p-OSG (SiCOH) with 2 CH3 per 3 Si (cell composition Si₂₇C₁₈O₄₅H₅₄), reaction Si-O + HF → Si-F + H-O of one molecule with one Si-O bond, at one 1.63 Å bond picked for a low product, with the attacked Si bonded to 3 O and 1 C, and the leaving O to 2 Si at an angle of 138° to the bond by r²SCAN+rVV10 (remark: barely checked against measurements; the glass is a bond-switching model; probably about 0.2 eV too low, to judge by coupled cluster on molecules; the highest of 2 saddles) => TS energy (relative to the isolated molecule and bare glass) 0.82 eV, Ea (from the molecule's lowest state next to the bond) 1.20 eV